{"compound": "Cl8 Fe2 K1 Tl1", "space_group": "C2/m", "method": "r2SCAN+U+rVV10 shifted to the HSE06 gap", "refractive index at 589 nm (at 19° from a)": 1.82, "refractive index at 589 nm (along b)": 1.86, "refractive index at 589 nm (at 18° from c)": 1.90}
{"compound": "Cl6 Hg3 S2 Zr1", "space_group": "P2_1/c", "method": "r2SCAN+rVV10 shifted to the HSE06 gap", "refractive index at 589 nm (nearly perpendicular to the bc plane)": 2.14, "refractive index at 589 nm (at 9° from c)": 2.26, "refractive index at 589 nm (along b)": 2.28}
{"compound": "C14H11ClN2OS", "space_group": "P-1", "method": "r2SCAN+rVV10 shifted to the HSE06 gap", "refractive index at 589 nm (at 38° from a)": 1.72, "refractive index at 589 nm (at 44° from b)": 1.95, "refractive index at 589 nm (at 32° from c)": 2.05}
{"compound": "Nb1 O4 Tl3", "space_group": "Imm2", "method": "r2SCAN shifted to the HSE06 gap", "refractive index at 589 nm (along a)": 2.29, "refractive index at 589 nm (along b)": 2.30, "refractive index at 589 nm (along c)": 2.27}
{"compound": "Br4 Ga1 Sc1", "space_group": "C2/m", "method": "r2SCAN+rVV10 shifted to the HSE06 gap", "refractive index at 589 nm (nearly perpendicular to the bc plane)": 2.09, "refractive index at 589 nm (along b)": 2.25, "refractive index at 589 nm (at 3° from c)": 2.53}
{"compound": "Br6 In1 Mn1 Tl1", "space_group": "P-31c", "method": "r2SCAN+U+rVV10 shifted to the HSE06 gap", "refractive index at 589 nm (across c)": 2.05, "refractive index at 589 nm (along c)": 2.06}
{"compound": "Cd1 Cl6 Cu2 Rb2", "space_group": "C2/m", "method": "r2SCAN+rVV10 shifted to the HSE06 gap", "refractive index at 589 nm (at 12° from c)": 1.82, "refractive index at 589 nm (along b)": 1.87, "refractive index at 589 nm (at 19° from a)": 1.89}
{"compound": "Ca2 O6 Rb3 Rh1", "space_group": "C2/m", "method": "r2SCAN shifted to the HSE06 gap", "refractive index at 589 nm (at 35° from a)": 0.05, "refractive index at 589 nm (at 34° from b)": 1.24, "refractive index at 589 nm (at 32° from c)": 1.84}
{"compound": "Br8 Co1 Na3 Tl3", "space_group": "R-3m", "method": "r2SCAN+U+rVV10 shifted to the HSE06 gap", "refractive index at 589 nm (across c)": 1.93, "refractive index at 589 nm (along c)": 2.05}
{"compound": "Ce1 N6 Np2 Sr3", "space_group": "C2/m", "method": "r2SCAN shifted to the HSE06 gap", "refractive index at 589 nm (nearly perpendicular to the ab plane)": 2.42, "refractive index at 589 nm (at 34° from a)": 2.46, "refractive index at 589 nm (at 33° from b)": 2.55}
{"compound": "Mn1 O6 Se1 Sr1", "space_group": "P312", "method": "r2SCAN+U shifted to the HSE06 gap", "refractive index at 589 nm (across c)": 2.15, "refractive index at 589 nm (along c)": 1.96}
{"compound": "O3 Rb2 Zn2", "space_group": "C2/m", "method": "r2SCAN shifted to the HSE06 gap", "refractive index at 589 nm (nearly perpendicular to the ab plane)": 1.83, "refractive index at 589 nm (at 5° from a)": 1.89, "refractive index at 589 nm (along b)": 1.90}
{"compound": "Bi2 Ca1 Cs2 Eu1", "space_group": "P-4m2", "method": "r2SCAN+rVV10 shifted to the HSE06 gap", "refractive index at 589 nm (across c)": 2.77, "refractive index at 589 nm (along c)": 2.69}
{"compound": "F4 K1 Mo1", "space_group": "P-1", "method": "r2SCAN+U shifted to the HSE06 gap", "refractive index at 589 nm (at 31° from a)": 1.54, "refractive index at 589 nm (at 32° from b)": 1.54, "refractive index at 589 nm (at 8° from c)": 1.57}
{"compound": "Br8 La1 Pb2 Tl1", "space_group": "P2/m", "method": "r2SCAN+rVV10 shifted to the HSE06 gap", "refractive index at 589 nm (at 24° from c)": 2.11, "refractive index at 589 nm (at 25° from a)": 2.14, "refractive index at 589 nm (along b)": 2.17}
{"compound": "Ag2 Np1 S4 Tl2", "space_group": "C2/m", "method": "r2SCAN shifted to the HSE06 gap", "refractive index at 589 nm (at 8° from c)": 3.05, "refractive index at 589 nm (along b)": 3.16, "refractive index at 589 nm (nearly perpendicular to the bc plane)": 3.48}
{"compound": "Ba3 N4 W1", "space_group": "Pnma", "method": "r2SCAN shifted to the HSE06 gap", "refractive index at 589 nm (along a)": 2.51, "refractive index at 589 nm (along b)": 2.51, "refractive index at 589 nm (along c)": 2.53}
{"compound": "Ba3 Cu2 O10 Pt1 Y2", "space_group": "C2/m", "method": "r2SCAN shifted to the HSE06 gap", "refractive index at 589 nm (at 45° from c)": 2.05, "refractive index at 589 nm (along b)": 2.06, "refractive index at 589 nm (at 30° from a)": 2.19}
{"compound": "TbVO2(SeO3)2", "space_group": "P21/m", "method": "r2SCAN shifted to the HSE06 gap", "refractive index at 589 nm (at 32° from c)": 2.11, "refractive index at 589 nm (at 33° from a)": 2.13, "refractive index at 589 nm (along b)": 2.52}
{"compound": "Ta2O5", "space_group": "C2/m", "measured": "Ta2O5 (phase not stated): refractive index 2.28 (at 400 nm)", "method": "r2SCAN shifted to the HSE06 gap", "refractive index at 589 nm (at 16° from c)": 1.83, "refractive index at 589 nm (along b)": 1.88, "refractive index at 589 nm (at 24° from a)": 1.98}
{"compound": "C16H30NiO6", "space_group": "P-1", "method": "r2SCAN+rVV10 shifted to the HSE06 gap", "refractive index at 589 nm (at 48° from a)": 1.54, "refractive index at 589 nm (at 45° from c)": 1.70, "refractive index at 589 nm (at 43° from a)": 1.77}
{"compound": "Bi2 Cl12 Cs4 Cu1", "space_group": "C2/m", "method": "r2SCAN+rVV10 shifted to the HSE06 gap", "refractive index at 589 nm (at 30° from a)": 1.81, "refractive index at 589 nm (at 26° from c)": 2.06, "refractive index at 589 nm (at 38° from b)": 2.82}
{"compound": "CaTeO4", "space_group": "I41/a", "method": "r2SCAN shifted to the HSE06 gap", "refractive index at 589 nm (across c)": 1.93, "refractive index at 589 nm (along c)": 1.90}
{"compound": "Cl4 Np1 Rb1", "space_group": "C2/c", "method": "r2SCAN+rVV10 shifted to the HSE06 gap", "refractive index at 589 nm (along c)": 0.59, "refractive index at 589 nm (perpendicular to the bc plane)": 1.76, "refractive index at 589 nm (along b)": 1.77}
{"compound": "C20H20I3N4O2Re", "space_group": "P-1", "method": "r2SCAN+rVV10 shifted to the HSE06 gap", "refractive index at 589 nm (at 40° from a)": 1.93, "refractive index at 589 nm (at 51° from a)": 2.00, "refractive index at 589 nm (at 37° from c)": 2.45}
{"compound": "KMgScCl6", "space_group": "P-31c", "method": "r2SCAN+rVV10 shifted to the HSE06 gap", "refractive index at 589 nm (across c)": 1.71, "refractive index at 589 nm (along c)": 1.69}
{"compound": "F6 Sn1 Tl2 Zn1", "space_group": "R-3", "method": "r2SCAN shifted to the HSE06 gap", "refractive index at 589 nm (across c)": 1.95, "refractive index at 589 nm (along c)": 1.98}
{"compound": "α-VO(HPO4)·2H2O", "method": "r2SCAN+U+rVV10 shifted to the HSE06 gap", "refractive index at 589 nm (at 24° from a)": 1.63, "refractive index at 589 nm (at 29° from c)": 1.69, "refractive index at 589 nm (along b)": 1.87}
{"compound": "orthorhombic perovskite KNbO3", "measured": "refractive index 2.33 (perovskite, single crystal, at 514 nm, in the basal plane, 298 K), refractive index 2.17 (single crystal, along c, n3)", "method": "r2SCAN shifted to the HSE06 gap", "refractive index at 589 nm (along a)": 2.27, "refractive index at 589 nm (along b)": 2.24, "refractive index at 589 nm (along c)": 2.15}
{"compound": "Cu1 Li3 Ni2 O6", "space_group": "C2/m", "method": "r2SCAN+U shifted to the HSE06 gap", "refractive index at 589 nm (at 27° from a)": 2.57, "refractive index at 589 nm (at 40° from c)": 2.93, "refractive index at 589 nm (along b)": 2.98}
{"compound": "Ce1 Cu1 F8 Rb2", "space_group": "P-1", "method": "r2SCAN shifted to the HSE06 gap", "refractive index at 589 nm (at 24° from a)": 1.55, "refractive index at 589 nm (nearly perpendicular to the ac plane)": 1.60, "refractive index at 589 nm (along c)": 1.67}
{"compound": "C22H32N2NiO10", "space_group": "P1", "method": "r2SCAN+rVV10 shifted to the HSE06 gap", "refractive index at 589 nm (at 26° from a)": 1.60, "refractive index at 589 nm (at 32° from b)": 1.71, "refractive index at 589 nm (at 35° from c)": 1.76}